With r²SCAN, we obtain for CaIn6Bi (space group Cmmm) an EFG V_zz (Ca) of 0.93 ×10²¹ V/m², a quadrupole asymmetry parameter for calcium of 0.91, a Ca NQCC (absolute value) of 0.916 MHz, a highest zero-field quadrupole resonance frequency of the Ca nuclei of 0.179 MHz, an EFG V_zz (Bi) of 26.0 ×10²¹ V/m² and a quadrupole asymmetry parameter for bismuth of 0.63.

Calculations on YCaSe2F (space group P4/nmm) with r²SCAN yield an elastic shear modulus of 15.1 GPa, a tensile modulus of 41.9 GPa, a Poisson ratio of 0.39, a density of 4.46 g/cc, an incompressibility K of 62.6 GPa and a universal anisotropy index A^U of 18.

With r²SCAN, we obtain for Cu2YSrO5 (space group P4/mmm) a bulk modulus B_0 of 148 GPa.

Calculations on Rh4MgLa2Si3 (space group P-4m2) with r²SCAN yield a PDOS(E_F) of lanthanum 5d orbitals per eV per atom of La of 1.03, a PDOS(E_F) of lanthanum 4f orbitals per eV per atom of La of 0.11, a PDOS(E_F) of rhodium 4d orbitals per eV per atom of Rh of 0.52 and a PDOS(E_F) of silicon 3p orbitals per eV per atom of Si of 0.65.